Simulation summary

- InAlP2 (P-4m2) with Ge on 1.56% of the P sites (3.4×10²⁰ cm⁻³), ordered alloy, periodic array of neutral dopants, at the undoped r2SCAN lattice, no spin-orbit coupling: LAK on r²SCAN geometries (remark: not checked against measurements) calculated ⟨E⟩ − Ev of the minority-spin impurity band in the bandgap 0.67 eV, calculated lower edge of the minority-spin impurity band in the gap relative to the VBM 0.57 eV, calculated minority-spin in-gap impurity band maximum above the valence band edge 0.80 eV, minority-spin in-gap impurity band filling 0.0 %, Ge-projected weight of the in-gap impurity band (minority spin) 28 %, percentage of the dopant-induced minority-spin band in the gap residing on the atoms next to germanium 29 %
- hexagonal AlN (P63mc) with Se substituting for 2.78% of the N atoms (1.3×10²¹ cm⁻³), q = 0 dopants in a periodic supercell, undoped-host r2SCAN lattice parameters, site symmetry Cs, scalar-relativistic: HSE06 on r²SCAN geometries (remark: not checked against measurements) calculated ⟨E⟩ − Ev of the minority-spin impurity band in the bandgap 0.07 eV, calculated lower edge of the minority-spin impurity band in the gap relative to the VBM -0.16 eV, calculated minority-spin in-gap impurity band maximum above the valence band edge 0.23 eV, minority-spin in-gap impurity band filling 100 %, Se-projected weight of the in-gap impurity band (minority spin) 26 %, percentage of the dopant-induced minority-spin band in the gap residing on the atoms next to selenium 6 %
- 2H-MoS₂ (P63/mmc) substitutionally doped with tin to 7.7×10²⁰ cm⁻³ (4.17% of the molybdenum sites), bulk layered, fixed cell of the undoped crystal (r2SCAN+rVV10), periodic neutral dopants, C2v site, SOC excluded: r²SCAN on r²SCAN+rVV10 geometries (remark: not checked against measurements; another form is close in energy, and other methods may prefer it; its carriers are neither clearly free nor bound; the valence band edge is ill-defined) calculated ⟨E⟩ − Ev of the minority-spin impurity band in the bandgap 0.19 eV, calculated lower edge of the minority-spin impurity band in the gap relative to the VBM 0.09 eV, calculated minority-spin in-gap impurity band maximum above the valence band edge 0.25 eV, minority-spin in-gap impurity band filling 0.0 %, Sn-projected weight of the in-gap impurity band (minority spin) 4 %, percentage of the dopant-induced minority-spin band in the gap residing on the atoms next to tin 5 %
- 2H-MoSe₂ (P63/mmc) substitutionally doped with iron to 6.7×10²⁰ cm⁻³ (4.17% of the molybdenum sites), bulk layered, fixed cell of the undoped crystal (r2SCAN+rVV10), periodic neutral dopants, C2v site, SOC excluded: LAK on r²SCAN+rVV10 geometries (remark: not checked against measurements; another form is close in energy, and other methods may prefer it) calculated ⟨E⟩ − Ev of the minority-spin impurity band in the bandgap 0.90 eV, calculated lower edge of the minority-spin impurity band in the gap relative to the VBM 0.75 eV, calculated minority-spin in-gap impurity band maximum above the valence band edge 0.98 eV, minority-spin in-gap impurity band filling 0.0 %, Fe-projected weight of the in-gap impurity band (minority spin) 44 %, percentage of the dopant-induced minority-spin band in the gap residing on the atoms next to iron 6 %